DFT results

crystal  symmetry  functional  mixing energy relative to CsScS2 and RbScS2 in the R3m structure [meV/atom]
rhombohedral Cs3RbSc4S8  R3m, no. 160  r2SCAN+rVV10  4.036